First-principles data

According to DD-PBE0 on HSE06 geometries, Sn on Hf's site next to interstitial Cu in monoclinic HfO2 in P21/c (charge 0, spin 1/2, about C1 symmetry, nucleus: Cu with 3 O at 1.97 to 2.03 Å, 1 Sn at 2.45 Å and 2 Hf at 2.75 Å, part of the defect, 2.45 Å from the atom with the most spin) (remark: not checked against measurements; this charge is never the stable one) has a C$_{Q}$(⁶³Cu) of -32.0 MHz.
According to HSE06, a $\mathrm{Cu_{Si}}$ center in beta-silicon carbide (3C polytype, charge 0, spin 3/2, about Td symmetry, nucleus: Cu with 4 C at 2.01 Å, part of the defect and with the most spin) (remark: not checked against measurements) has a C$_{Q}$(⁶³Cu) of 0.00 MHz.